cubic Al (aluminum) [P4132, No. 213], (001) surface, 8.7 Å film | CHGNet 0.3.0 (machine-learned potential) | surface formation energy 0.50 J/m2; vs observed: Al (Fm-3m): mean surface energy = 0.98 J/m² (solid-vapor surface)
Y2Ga2Se [R-3m], (11-20) surface, 8.2 Å film | rSCAN (remark: doubtful: it includes the strain energy of another functional's geometry) | surface formation energy 1.23 J/m2
MgLaZnIn2 [I-4m2], (100) surface, 9.0 Å film | MS0 (remark: doubtful: it includes the strain energy of another functional's geometry) | surface formation energy 0.98 J/m2
tetragonal Zr2SrBaO6(100) surface [I-42m, No. 121], 8.7 Å film | rigid-ion Morse (force field) | surface formation energy 1.95 J/m2
vacancy-ordered double perovskite cesium tellurium chloride(111) surface [Fm-3m, No. 225], 6.0 Å film | LDA (remark: doubtful: it includes the strain energy of another functional's geometry) | surface formation energy 0.11 J/m2
cubic InTi3(111) surface [Pm-3m, No. 221], 11.9 Å film | LDA (remark: doubtful: it includes the strain energy of another functional's geometry) | surface formation energy 1.94 J/m2
Sc4O [Cmce], (110) surface, 11.2 Å film | MACE-MPA-0 (machine-learned potential) | surface formation energy 1.65 J/m2
tetragonal Zr8Si(001) surface [I4/mmm, No. 139], 4.2 Å film | PET-OMat-S (machine-learned potential) | surface formation energy 1.25 J/m2
orthorhombic Ag3Au2(001) surface [Immm, No. 71], 21.5 Å film | LDA (remark: doubtful: it includes the strain energy of another functional's geometry) | surface formation energy 1.29 J/m2
orthorhombic Zn8Pt2Mn(010) surface [Immm, No. 71], 3.5 Å film | r2SCAN+rVV10 (remark: not the ground state) | surface formation energy 1.19 J/m2
monoclinic InTi3N(010) surface [C2/m, No. 12], 4.1 Å film | PBEsol | surface formation energy 1.78 J/m2
orthorhombic VTiO4(100) surface [Pmma, No. 51], 7.6 Å film | MACE-MPA-0 (machine-learned potential) | surface formation energy 0.53 J/m2
hexagonal Zn5Au(10-10) surface [P-62m, No. 189], 12.4 Å film | r²SCAN | surface formation energy 1.00 J/m2
hexagonal InHf4C2Sb(11-20) surface [P-6m2, No. 187], 8.3 Å film | HSE06 (remark: doubtful: it includes the strain energy of another functional's geometry) | surface formation energy 2.05 J/m2
Sr2GeO4 [Fddd], (010) surface, 10.4 Å film | optB86b-vdW (remark: doubtful: it includes the strain energy of another functional's geometry) | surface formation energy 1.14 J/m2
tetragonal Pb5Se4Te(001) surface [I4/mmm, No. 139], 15.4 Å film | LDA (remark: doubtful: it includes the strain energy of another functional's geometry) | surface formation energy 0.30 J/m2
orthorhombic Zn2Cd3S5(100) surface [Imm2, No. 44], 4.0 Å film | PBEsol | surface formation energy 0.37 J/m2
monoclinic Ga3P2As(010) surface [Cc, No. 9], 11.7 Å film | r²SCAN | surface formation energy 0.82 J/m2
tetragonal Pt2CoFe2Mn(110) surface [P4mm, No. 99], 5.6 Å film | rMS-RPBEl (remark: doubtful: it includes the strain energy of another functional's geometry) | surface formation energy 1.99 J/m2
rhombohedral La5NS4(010) surface [R-3m, No. 166], 7.9 Å film | HISS (remark: doubtful: it includes the strain energy of another functional's geometry) | surface formation energy 1.06 J/m2
hexagonal SnNi(10-10) surface [P6/mmm, No. 191], 10.6 Å film | HISS (remark: doubtful: it includes the strain energy of another functional's geometry) | surface formation energy 1.26 J/m2
trigonal NiRhRu4(11-20) surface [P3m1, No. 156], 4.0 Å film | HSE06 (remark: doubtful: it includes the strain energy of another functional's geometry) | surface formation energy 3.09 J/m2
monoclinic Na3Fr2Br5(010) surface [C2/m, No. 12], 4.7 Å film | PET-MAD-S 1.6 (machine-learned potential) | surface formation energy 0.18 J/m2
monoclinic CaTiF6 (calcium hexafluorotitanate) [C2/m, No. 12], (010) surface, 11.6 Å film | PET-MAD-S 1.6 (machine-learned potential) | surface formation energy 0.57 J/m2